Simulation summary

When chalcopyrite ZnSnN2 (I-42d, No. 122) is calculated with r2SCAN+D3(BJ)-ATM, the calculated E_g is 0.4 eV. When tetragonal ZrGeO4 (I4_1/a, No. 88) (-0.8% biaxial strain in the (100) plane) is calculated with DFT-PBEsol, the calculated E_g is 3.9 eV. We ran mBJ on rhombohedral ordered Zn0.5Hg0.5PbO3 (R3, No. 146) (remark: doubtful: the gap is so narrow that the bands may be crossed or inverted) and found that its calculated E_g is 0.1 eV. We ran DFT-HSE06 on tetragonal Ti6Ga2C (P4/mmm, No. 123) (-2% uniaxial strain along [001]) and found that its calculated E_g is 0.0 eV. When hexagonal Mg2RuSn (P6_3/mmc, No. 194) is calculated with DFT-PBEsol, the calculated E_g is 0.0 eV. We ran DD-r2SCANH on tetragonal KTaAs2 (I-42d, No. 122) (+1.6% biaxial strain in the (001) plane) and found that its calculated E_g is 1.1 eV. When tetragonal Ag2InBS4 (I-4, No. 82) (+3% biaxial strain in the (001) plane) is calculated with DFT-HSE06, the calculated E_g is 2.2 eV. We ran DD-RSH-CAM on rhombohedral ordered KBa0.5Sr0.5I3 (R3, No. 146) and found that its calculated E_g is 6.6 eV. When Ca2N2S (C2/c) (-0.8% uniaxial strain along [010]) is calculated with DFT-HSE06 (remark: doubtful), the calculated E_g is 0.2 eV. We ran DFT-HSE06 on Ca2La4CoNi3 (Cm) (+2% biaxial strain in the (001) plane) and found that its calculated E_g is 0.0 eV. When triclinic CuHg2GaTeS3 (P1, No. 1) is calculated with DFT-HSE06, the calculated E_g is 0.9 eV. We ran DFT-PBEsol on trigonal InGa5P5As (P3m1, No. 156) and found that its calculated E_g is 0.9 eV. When hexagonal HfAlSi (P-62m, No. 189) is calculated with DFT-HSE06, the calculated E_g is 0.0 eV. We ran RS-DDH on pyrite-type GeN2 and found that its calculated E_g is 3.8 eV. We ran MVS on zinc-blende MgSe (F-43m) and found that its calculated E_g is 4.0 eV. As measured, it has a band gap of 4.05 eV (zinc blende, 300 K). When orthorhombic ordered CsSnCl2.5I0.5 (Amm2, No. 38) (+1% biaxial strain in the (001) plane) is calculated with DFT-r2SCAN, the calculated E_g is 1.5 eV.